Simulation summary

HISS predicts that Sc at the Si position in alpha-quartz SiO2 in #154 (net spin moment: 1 μB for charge 0, 0 μB for charge -1) (remark: such values missed their lab check) has a relaxation energy (charge 0, from the geometry of charge -1) of 1.34 eV, a Huang Rhys factor (charge 0, from the geometry of charge -1) of 33, an effective phonon energy (charge 0, along the 0/-1 configuration coordinate) of 33 meV, a relaxation energy (charge -1, from the geometry of charge 0) of 1.74 eV, a Huang Rhys factor (charge -1, from the geometry of charge 0) of 35 and an effective phonon energy (charge -1, along the 0/-1 configuration coordinate) of 43 meV.

LAK ΔSCF on r2SCAN geometries predicts that the metal atom (of those within 4 Å) whose 1s level changes most at interstitial H (charge +1) in a-InGaZnO4 (low density, 5.53 g/cc) (remark: not checked against measurements; a learned potential made the glass; without the cell's charged background, about 0.2 eV higher per unit of positive charge; some sites aren't minima in HSE06; some sites include a lasting rearrangement of the glass) has a core-level Zn 2p binding-energy shift (relative to its element's mean in the defect-free film, mean over 11 sites where that is Zn) of 0.30 eV, a core-level Zn 2p binding-energy shift (relative to its element's mean in the defect-free film, lowest of 11 sites where that is Zn) of -0.29 eV and a core-level Zn 2p binding-energy shift (relative to its element's mean in the defect-free film, highest of 11 sites where that is Zn) of 0.67 eV.

ωB97M-V/SMD//B3LYP-D4 gives the second intermediate in the aqueous cleavage of the In-O bond of In(OH)2(H2O)-OZn(OH)(H2O)2 (a cluster model of an oxide of In, Ga, Zn or Sn, such as IGZO or ITO) by HF2⁻ (3 further explicit waters, etchant at 1 mol/L, a path on which the metal first binds the new group; at this point: with the bond whole and a new group other than water on the metal) a In-O Wiberg bond order (bond to the leaving group) of 0.37, an intrinsic atomic orbital charge on the central In of 1.58 e and an intrinsic atomic orbital charge on the leaving O of -0.99 e.

RPBE//r2SCAN+rVV10 predicts that the etch step (*Si)SiF3 + HF(g) → *SiH + SiF4(g) (HF breaking the last Si-Si back bond; once the site has reacted with 2 F2) on Si(111), with one F on each top Si atom (1.15 nm² cell) (remark: not checked against measurements; an adsorbed atom starts beneath the surface) has an adsorption energy before reaction (negative if bound) of 0.26 eV, a reaction energy (from the separated reactants to the separated products) of -2.41 eV, a reaction energy (from the separated reactants to the adsorbed products, before desorption) of -2.16 eV and a desorption energy of the gaseous product of -0.25 eV.

RPBE ΔSCF on r2SCAN+rVV10 geometries gives a surface Ru atom (bonded to H and 9 Ru; 1.2 Å below the adsorbate-free surface's top heavy atom; one of 2 alike) beside reacted GaEt3 (split into C4H10Ga (on Ru) and C2H5 (on Ru)) on (0001) face of ruthenium with 25% of its hcp hollows filled by oxygen in a 2×2 superstructure (areal coverage of 0.99 per square nanometer) (remark: its lab check passed, but had no case like this; other products may be lower) a core-level Ru 3d5/2 binding energy (from the Fermi level, calibrated to one measured line) of 279.59 eV and a core-level Ru 3d5/2 binding-energy shift (relative to the substrate's own line) of -0.40 eV.

r2SCAN meta-GGA predicts that Y2MgCu2 in #127 (after r2SCAN structural relaxation) has a mean Fermi velocity of 3.90 ×10⁵ m/s.

r2SCAN+rVV10 gives AlMe3 adsorbed on β-Si3N4(0001) with 6.0 NH2 and 6.0 NH per nm² (molecular adsorbate, areal density 0.67 nm⁻²) (remark: not checked against measurements) an adsorption energy (against half a free Al2Me6 molecule) of -0.92 eV.

r2SCAN with semicore states gives an O atom (bonded to 2 Ga and 1 Zn at 1.85 to 2.04 Å) (the lower in coupling of 2 such) in amorphous 1:3:2 indium-gallium-zinc oxide (defect-free, melt-quenched sample 7) (remark: such values missed their lab check; a learned potential made the glass) a quadrupole coupling C_Q of ¹⁷O of 4.14 MHz.